DFT results

Formula; Method; Remark; Rate per path of descending the step by a hop (25 °C) [s⁻¹]; Rate per path of descending the step by a hop (100 °C) [s⁻¹]; Rate per path of descending the step by a hop (250 °C) [s⁻¹]; Rate per path of descending the step by a hop (400 °C) [s⁻¹]
Ir/Ir(111), single adatom at a B-type step; transition-state theory on PBEsol with r2SCAN+rVV10's prefactor; the same calculation in r2SCAN+rVV10 missed its lab check on barriers; 190000; 4.8e+06; 1.9e+08; 1.4e+09
a single Ti adatom at an A step (with a square microfacet) of Ru(0001); transition-state theory on PBEsol; the same calculation in r2SCAN+rVV10 missed its lab check on barriers; 56; 7900; 2.2e+06; 5.2e+07